Computed values

At the LAK on r²SCAN geometries level, an O vacancy (charge +1; the missing O was bonded to 2 In and 1 Ga; nearest metals Ga at 1.8 Å, In at 2.3 Å, In at 2.4 Å, Ga at 3.2 Å and In at 3.4 Å) in amorphous InGaZnO4 of low density (5.24 g/cm³) (remark: not checked against measurements; a learned potential made the glass; this form is never the stable one in HSE06) shows an rms width of the whole ESR spectrum from In, Ga and H hyperfine coupling of 87.2 mT, an overall ESR hyperfine broadening from In, Ga and H nuclei (standard deviation σ, single dominant nucleus excluded) of 15.6 mT and a spin-density participation ratio normalised to a cell of about 170 atoms of 0.035.

According to DFT (r2SCAN), an O vacancy (charge +1; the missing O was bonded to 1 In and 2 Ga; nearest metals Ga at 1.8 Å, Ga at 2.0 Å, In at 3.1 Å, Ga at 3.2 Å and Zn at 3.3 Å) in amorphous In-Ga-Zn-O (In:Ga:Zn = 1:4:1) (remark: not checked against measurements; a learned potential made the glass; this form is never the stable one in HSE06) has an rms width of the whole ESR spectrum from In, Ga and H hyperfine coupling of 110.7 mT, an overall ESR hyperfine broadening from In, Ga and H nuclei (standard deviation σ, single dominant nucleus excluded) of 9.1 mT and a spin-density participation ratio normalised to a cell of about 170 atoms of 0.028.